First-principles data

Within DD-RSH-CAM, substitutional Bi on the Mo site in 2H-molybdenum disulphide is found to have a distance from the Bi atom to its nearest neighbour, S (charge 0) of 2.58 Å, a displacement of the Bi atom from the lattice site (charge 0) of 0.08 Å, a distance from the Bi atom to its nearest neighbour, S (charge -1) of 2.59 Å, a displacement of the Bi atom from the lattice site (charge -1) of 0.09 Å, a distance from the Bi atom to its nearest neighbour, S (charge -2) of 2.62 Å and a displacement of the Bi atom from the lattice site (charge -2) of 0.03 Å.